compound & space group & functional & result \\
\hline
Pd$_{5}$Cu$_{4}$Au & P4/mmm, No. 123 & r2SCAN meta-GGA & average atomic basin volume of palladium from Bader analysis 15.5 Å³; average atomic basin volume of copper from Bader analysis 10.9 Å³; average atomic basin volume of gold from Bader analysis 17.5 Å³ \\
YPt$_{2}$Sn & P6$_{3}$/mmc, No. 194 & r2SCAN meta-GGA & stiffness matrix element C$_{11}$ 231 GPa; stiffness matrix element C$_{12}$ 131 GPa; stiffness matrix element C$_{13}$ 91.1 GPa; stiffness matrix element C$_{33}$ 196 GPa; stiffness matrix element C$_{44}$ 53.8 GPa \\
Ru$_{2}$CrAl & P4/mmm, No. 123 & r2SCAN meta-GGA & ε$_{1}$ at 633 nm 7.7; imaginary dielectric function ε$_{2}$(633 nm) 46 \\
Li$_{3}$SmBi$_{2}$ & P$\bar{3}$m1, No. 164 & r2SCAN meta-GGA & L* 70; CIE a* 5; CIELAB b* -2; colour coordinate C* (CIELAB) 6 \\